At the GGA-PBEsol level, the (10-10) Hf3Ir3GaGe2 surface (P-62m) (11.3 Å thick layer) shows an electronic density of states near the Fermi level (within about 0.2 eV) of 0.592 states/eV per atom. At the r²SCAN level, the (100) BaAu2InBi surface (I-4m2) (4.7 Å thick layer) (remark: doubtful) shows an electronic density of states near the Fermi level (within about 0.2 eV) of 0.646 states/eV per atom. According to LDA, the (001) surface of Y3Fe4Ga4 (I-43m) (10.9 Å film) has an electronic density of states near the Fermi level (within about 0.2 eV) of 0.920 states/eV per atom, a spin polarization near EF of 1.83 % and a largest local magnetic moment (spin contribution) of 1.751 μ_B. According to r2SCAN+SOC, Hf4GaAsN2 (P-6m2) has an electronic density of states near the Fermi level (within about 0.2 eV) of 0.304 states/eV per atom. At the vdW-DF3-opt1 level, the (110) surface of ScHfRuCo (F-43m) (8.9 Å film) shows an electronic density of states near the Fermi level (within about 0.2 eV) of 0.786 states/eV per atom. At the HSE06 level, the (10-10) Nb2Co3Sn surface (P6_3/mmc) (4.3 Å thick layer) shows an electronic density of states near the Fermi level (within about 0.2 eV) of 0.393 states/eV per atom and a largest local magnetic moment (spin contribution) of 2.070 μ_B. At the r²SCAN level, Zr3Fe2Cu (P4/mmm) shows an electronic density of states near the Fermi level (within about 0.2 eV) of 0.551 states/eV per atom. According to optB86b-vdW, the (110) YRhPdZn surface (F-43m) (6.8 Å thick layer) (remark: doubtful) has an electronic density of states near the Fermi level (within about 0.2 eV) of 0.513 states/eV per atom. According to HSE06, a slab model of the (010) surface of TiRu3Al2 (roughly 13 Å in thickness, a {110} face of the cubic parent, outermost aluminum substituted with germanium) has an electronic density of states near the Fermi level (within about 0.2 eV) of 0.261 states/eV per atom. According to HSE06, the (001) surface of AlSn4 (Ccce) (13.2 Å film) (remark: doubtful) has an electronic density of states near the Fermi level (within about 0.2 eV) of 0.404 states/eV per atom. According to GGA-PBEsol, the (100) CaRuCoSi2 surface (I-4m2) (12.0 Å thick layer) has an electronic density of states near the Fermi level (within about 0.2 eV) of 0.625 states/eV per atom. At the GGA-PBEsol level, the (010) NbCo2B2 surface (Cmc2_1) (19.0 Å thick layer) shows an electronic density of states near the Fermi level (within about 0.2 eV) of 0.726 states/eV per atom. According to rVV10, Ni5GeS2 (I4/mmm) has an electronic density of states near the Fermi level (within about 0.2 eV) of 0.687 states/eV per atom, an isotropic shear modulus μ (Hill approximation) of 35.06 GPa, a VRH Young's modulus of 89.08 GPa, a C11 of 164.4 GPa, a C12 of 47.16 GPa and a C13 of 34.04 GPa. At the GGA-PBEsol level, the (110) surface of Pt4PdCu4 (I4/mmm) (11.3 Å film) shows an electronic density of states near the Fermi level (within about 0.2 eV) of 0.903 states/eV per atom. At the r2SCAN+D3(BJ) level, a two-dimensional crystal of Zr3TaS8 (R-3m) (1-layer) shows an electronic density of states near the Fermi level (within about 0.2 eV) of 0.404 states/eV per atom. According to rMS-RPBEl, the (100) Ga2SbS4 surface (I4/m) (14.4 Å thick layer) has an electronic density of states near the Fermi level (within about 0.2 eV) of 0.670 states/eV per atom. According to r²SCAN, a slab model of the (001) surface of Sc3BiTe2 (about 12 Å thick, orientation given in the ordered crystal's axes, with selenium in place of the outermost tellurium) has an electronic density of states near the Fermi level (within about 0.2 eV) of 0.847 states/eV per atom. According to GGA-PBEsol, the (110) L21-TiNi2Al surface (8.2 Å thick layer) has an electronic density of states near the Fermi level (within about 0.2 eV) of 0.720 states/eV per atom. According to TM, the (001) Hf4TiN4 surface (I4/m) (6.8 Å thick layer) has an electronic density of states near the Fermi level (within about 0.2 eV) of 0.408 states/eV per atom. According to HSE06, the (010) surface of BaCu2Ga5 (Immm) (14.2 Å film) has an electronic density of states near the Fermi level (within about 0.2 eV) of 0.244 states/eV per atom. At the r2SCAN+rVV10 level, the (010) TaNiP surface (Pnma) (3.6 Å thick layer) shows an electronic density of states near the Fermi level (within about 0.2 eV) of 0.447 states/eV per atom. According to GGA-PBEsol, the (110) Rh2ZnGe surface (Fm-3m) (4.2 Å thick layer) has an electronic density of states near the Fermi level (within about 0.2 eV) of 0.545 states/eV per atom. At the LDA level, the (100) BaAg2GaGe surface (P4/nmm) (6.8 Å thick layer) (remark: doubtful) shows an electronic density of states near the Fermi level (within about 0.2 eV) of 0.643 states/eV per atom. At the GGA-PBEsol level, the (110) surface of La3Ag2Zn (P4/mmm) (7.9 Å film) shows an electronic density of states near the Fermi level (within about 0.2 eV) of 1.159 states/eV per atom.